At the DD-RSH-CAM level, MgScGaS4 (space group Imma) (on the lattice of MgScInS4) shows a calculated smallest direct gap of 1.722 eV.

At the r2SCAN meta-GGA level, MgCd2STe2 (space group C2) (remark: doubtful) shows a bulk modulus of 50 GPa.

At the r2SCAN meta-GGA level, HfNi<sub>2</sub>Si<sub>2</sub> (space group Fmmm, #69) shows a volume of 13.3 Å³ per atom.

At the DFT (PBEsol) level, Na<sub>2</sub>BiInSe<sub>4</sub> (space group P2/m, #10) shows a formation energy of -0.75 eV per atom.

Experiment gives Au (fcc, Fm-3m) a resistivity of 2.2 μΩ cm (293 K). According to DFT (PBEsol), hcp gold (space group P6<sub>3</sub>/mmc, #194) (started as hcp) has a resistivity from phonons at 300 K (along c) of 3.096 μΩ cm and an electrons' mean free path at 300 K of 29.73 nm.

At the r2SCAN meta-GGA level, CdHg<sub>5</sub>S<sub>2</sub>Se<sub>4</sub> (space group P1, #1) shows a lattice constant a of 7.450 Å, a lattice constant b of 7.454 Å, a lattice constant c of 7.461 Å, a density of 7.335 g/cm³ and a mean distance to the nearest neighbour of 2.599 Å.

According to DFT-LDA, LaCoNiAs2 (space group I-4m2) (-3% uniaxial strain along [001]) has a magnetic moment of 0.05 μB per atom.

At the r²SCAN+rVV10 level, Zr<sub>4</sub>AlSiN<sub>2</sub> (space group P-6m2, #187) (remark: doubtful: it includes the strain energy of another functional's geometry) shows a formation energy of -1.29 eV per atom.

According to vdW-DF-cx, FrKI<sub>2</sub> (space group R-3m, #166) has a volume of 51.2 Å³ per atom.

According to HSE06 hybrid DFT, Sc<sub>2</sub>PtAg (space group P4/mmm, #123) has an elastic constant C44 of 52.42 GPa, a Poisson's ratio (Hill average) of 0.335, a longitudinal speed of sound in a polycrystal of 4.249 km/s, a transverse speed of sound in a polycrystal of 2.116 km/s and an elastic Debye temperature of 264.8 K.

At the r2SCAN meta-GGA level, YCoIn<sub>5</sub> (space group P4/mmm, #123) shows a formation energy of -0.31 eV per atom.

According to vdW-DF-cx, LaYCu<sub>4</sub> (space group F-43m, #216) has a calculated band gap of 0.00 eV.

At the HSE06 hybrid DFT level, Eu<sub>3</sub>Bi<sub>2</sub> (space group P-3m1, #164) shows an elastic constant C44 of 19.59 GPa, a largest spin moment on one atom of 7.024 μB, a Poisson's ratio (Hill average) of 0.292, a longitudinal speed of sound in a polycrystal of 2.537 km/s, a transverse speed of sound in a polycrystal of 1.375 km/s and an elastic Debye temperature of 134.2 K.

According to DFT (PBEsol), ScTeH (space group P-6m2) (remark: without LO-TO splitting) has a highest zone-center phonon of 821 cm⁻¹.

At the DFT (PBEsol) level, Mg<sub>2</sub>ScCu (space group F-43m, #216) shows a bulk modulus of 62 GPa.

At the PET-OMat-S (machine-learned potential) level, PdNi<sub>2</sub>Al (space group P4/mmm, #123) shows a volume of 12.5 Å³ per atom.